DFT (PBEsol) predicts that the (10-10) surface of Ru5Ni (R32) (5.3 Å film) has an electronic density of states near the Fermi level (within about 0.2 eV) of 1.633 states/eV per atom.